## C (space group Fd-3m), Sn on C's site next to interstitial C
HSE06 hybrid DFT results
remark: Sn_C–C_i(-2) may not be converged
net spin moment at charge -2: 0 μB

## K₃NbSe₄ (space group Pnma), substitutional Ba on the K site, 8d site (0.06, 0.55, 0.29)
r²SCAN+rVV10 with HSE06 band edges results
remark: further charges may be stable
ε(0/+) − E_v: 1.98 eV
E_c − ε(0/+): 0.67 eV

## HfSiO4 (space group I41/amd), O vacancy
HSE06 hybrid DFT results
remark: some electrons of v_O(-3) may be the host's own
net spin moment at charge -3: 1 μB

## BiGaF₆ (space group R3̄), (011̄2) surface, F-terminated, with 2 F beneath, from the bulk band edges
HSE06 hybrid DFT results
CBM depth below vacuum: 2.9 eV

## HfSiSe (space group P4/nmm), (001) surface, ending in Se over Hf
r2SCAN meta-GGA results
surface energy per unit area: 0.1 J/m^2

## zincblende GaP (space group F4̄3m), substitutional O on the P site complexed with substitutional O on the P site
HSE06 hybrid DFT results
remark: the host may rearrange around O_P–O_P(0)
ε(0/2+) − E_v: 0.62 eV
E_c − ε(0/2+): 1.61 eV
ε(2−/0) − E_v: 2.11 eV
E_c − ε(2−/0): 0.13 eV

## BiPS₄ (space group Ibca), substitutional F on the S site, Wyckoff position 16f (0.1, 0.11, 0.5), at the chemical potential limit most favorable to the defect
r²SCAN+rVV10 with HSE06 band edges results
formation energy in the +1 charge state with the Fermi level at the valence band maximum: -1.18 eV
formation energy in the -1 charge state with the Fermi level at the valence band maximum: 2.89 eV

## ZnBeGe₂N₄ (space group I4̄), interstitial H atom
r²SCAN with HSE06 band edges results
ε(−/+) − E_v: 3.16 eV
E_c − ε(−/+): 0.67 eV